Calculated properties

According to HSE06, HfTiN (space group C2/m) has a density of states N(E) averaged over approximately EF ± 0.4 eV of 0.482 states/eV per atom.
At the HSE03 level, LiY3 (space group P63/mmc) shows a density of states N(E) averaged over approximately EF ± 0.4 eV of 1.444 states/eV per atom.
At the r2SCAN level, arsenic incorporated on the silicon sublattice (As_Si) (5-fold site) in YIrSi3 (space group I4mm) (1 of 15 replaced) shows a density of states N(E) averaged over approximately EF ± 0.4 eV of 0.277 states/eV per atom.
At the HSE06 level, a neutral gallium vacancy defect (Vac_Ga) in SrCo2Ga2 (space group I4/mmm) (25-atom host supercell) shows a density of states N(E) averaged over approximately EF ± 0.4 eV of 0.330 states/eV per atom, a spin polarisation near the Fermi level of 7.88 %, a total magnetic moment per cell of 15.1 μB and a maximum spin magnetic moment on a single atom of 1.881 μB.
At the r2SCAN+D3(BJ) level, Ta5S8 (space group C2/m) shows a density of states N(E) averaged over approximately EF ± 0.4 eV of 0.316 states/eV per atom.
According to r2SCAN, LaNi2Ag3 (space group P6/mmm) has a density of states N(E) averaged over approximately EF ± 0.4 eV of 0.497 states/eV per atom.
At the r2SCAN level, palladium incorporated on the tin sublattice (Pd_Sn) in zeta′-Au5Sn (1 of 4 replaced) (remark: doubtful) shows a density of states N(E) averaged over approximately EF ± 0.4 eV of 0.347 states/eV per atom.
According to LDA, a neutral platinum vacancy defect (Vac_Pt) (3-fold site) in Ca3Pt4Si2 (space group C2/m) (27-atom host supercell) has a density of states N(E) averaged over approximately EF ± 0.4 eV of 0.492 states/eV per atom.
At the r2SCAN level, BaLa8Ir4 (space group P-1) shows a density of states N(E) averaged over approximately EF ± 0.4 eV of 0.885 states/eV per atom.
At the PBEsol level, ruthenium incorporated on the molybdenum sublattice (Ru_Mo) in CuMoO4-III (space group P-1) (1 of 4 replaced) (remark: not the ground state) shows a density of states N(E) averaged over approximately EF ± 0.4 eV of 0.372 states/eV per atom, a total magnetic moment per cell of 0.027 μB and a maximum spin magnetic moment on a single atom of 0.448 μB.
According to BEEF-vdW, Sc substituting for Y (next to 12 Cu, 1 Ga and 3 Y) in Y3Cu8Ga (space group Cm) (1 in 9) has a density of states N(E) averaged over approximately EF ± 0.4 eV of 0.565 states/eV per atom.
According to rev-vdW-DF2, TaSnSSe3 (space group P3m1) has a density of states N(E) averaged over approximately EF ± 0.4 eV of 0.364 states/eV per atom.
According to r2SCAN, copper incorporated on the chromium sublattice (Cu_Cr) in CrPt6In (space group P4/mmm) (1 of 4 replaced) has a density of states N(E) averaged over approximately EF ± 0.4 eV of 0.865 states/eV per atom, a spin polarisation near the Fermi level of 25.76 % and a maximum spin magnetic moment on a single atom of 3.094 μB.
According to LDA, neutral vanadium on the palladium site in Ti3VPdSi3 (space group Pm) (32-atom host supercell) has a density of states N(E) averaged over approximately EF ± 0.4 eV of 0.817 states/eV per atom.
At the PBEsol level, strontium incorporated on the potassium sublattice (Sr_K) in KLaTa2O6 (space group Fm-3m) (1 of 4 replaced) shows a density of states N(E) averaged over approximately EF ± 0.4 eV of 0.308 states/eV per atom.
At the HSE06 level, indium incorporated on the silver sublattice (In_Ag) in AgCuSn (space group F-43m) (1 of 8 replaced) shows a density of states N(E) averaged over approximately EF ± 0.4 eV of 0.325 states/eV per atom.
At the r2SCAN+rVV10 level, a neutral Al-on-Ag antisite (site 3 of 4) in Ag4Al7 (space group P1) (33-atom cell) shows a density of states N(E) averaged over approximately EF ± 0.4 eV of 0.296 states/eV per atom.
At the HSE06 level, HfTiNi2Cu2Ga2 (space group P-4m2) shows a density of states N(E) averaged over approximately EF ± 0.4 eV of 0.300 states/eV per atom.
According to vdW-DF3-opt1, ZrPd9Sb2 (space group P4/mmm) has a density of states N(E) averaged over approximately EF ± 0.4 eV of 0.472 states/eV per atom.
At the PBEsol level, a neutral gold vacancy defect (Vac_Au) in CaAuAs (space group P31m) (27-atom host supercell) shows a density of states N(E) averaged over approximately EF ± 0.4 eV of 0.220 states/eV per atom.
At the r2SCAN+SOC level, boron incorporated on the nitrogen sublattice (B_N) (site 2 of 2) in Ti4AuN3 (space group P63/mmc) (doped with 5.56% boron) shows a density of states N(E) averaged over approximately EF ± 0.4 eV of 0.435 states/eV per atom.
According to r2SCAN+SOC, Lu substituting for In in InTe (space group Fm-3m) (1 in 16) has a density of states N(E) averaged over approximately EF ± 0.4 eV of 0.421 states/eV per atom.
At the HSE06 level, C substituting for P in Ba5Bi2P (space group P-1) (1 in 4) shows a density of states N(E) averaged over approximately EF ± 0.4 eV of 0.456 states/eV per atom.
At the HISS level, silver incorporated on the zinc sublattice (Ag_Zn) (6-fold site) in Hf3Zn3N (space group Fd-3m) (1 of 12 replaced) shows a density of states N(E) averaged over approximately EF ± 0.4 eV of 0.465 states/eV per atom.
According to LDA, a neutral arsenic vacancy defect (Vac_As) (site 2 of 3) in Zr2CuAs4 (space group P-4m2) (28-atom host supercell) has a density of states N(E) averaged over approximately EF ± 0.4 eV of 0.278 states/eV per atom.
According to r2SCAN, neutral barium on the gold site (Ba_Au) (8-fold site) in BaAu3Si (space group C2/m) (30-atom host supercell) has a density of states N(E) averaged over approximately EF ± 0.4 eV of 0.395 states/eV per atom.
According to r2SCAN+rVV10, lithium incorporated on the silver sublattice (Li_Ag) in La2NiAgZn (space group P21/m) (doped with 25% lithium) has a density of states N(E) averaged over approximately EF ± 0.4 eV of 0.730 states/eV per atom.
According to HSE06, CoCu5Sn6 (space group R-3) has a density of states N(E) averaged over approximately EF ± 0.4 eV of 0.338 states/eV per atom.
According to r2SCAN, hafnium incorporated on the scandium sublattice (Hf_Sc) in Sc2C (space group P-3m1) (1 of 18 replaced) has a density of states N(E) averaged over approximately EF ± 0.4 eV of 0.749 states/eV per atom.
According to HSE06, a neutral N interstitial in Y3O (space group P6322) (24-atom cell) has a density of states N(E) averaged over approximately EF ± 0.4 eV of 0.881 states/eV per atom.
At the EV93 level, L21 TiCu2Al shows a density of states N(E) averaged over approximately EF ± 0.4 eV of 0.455 states/eV per atom.
At the r2SCAN+rVV10 level, TcBr3 (space group Pmmn) shows a density of states N(E) averaged over approximately EF ± 0.4 eV of 0.859 states/eV per atom.